With PBEsol against the same mixture relaxed again, we obtain for Sn16OTe15 (Im-3m) (compare: mixture) a formation energy with respect to competing phases (PBEsol) of 74 meV atom⁻¹.

In the lab, MnB4 (monoclinic) shows a density of 4.45 g/cm³ (theoretical density). With DFT-r2SCAN, we obtain for MnB4 (manganese tetraboride) (#58) a mass density of 4.53 g/cm3, an E_compound − E_competing phases of -34 meV atom⁻¹, a cohesive energy per atom of 5.83 eV atom⁻¹ and a DOS at the Fermi level of 0.05 per eV per atom.

Calculations on the LiGa2Al3O8 (100) surface (#212) with DFT-r2SCAN yield an IP of 6.00 eV.

Calculations on Zr4TeSe7 (#156) with r2SCAN+rVV10 yield a formation enthalpy of -1.50 eV atom⁻¹.